Simulation summary

When YAgOS in Pmm2, No. 25 is calculated with GGA-PBEsol (remark: without LO-TO splitting), the ω_max(Γ) is 385 1/cm.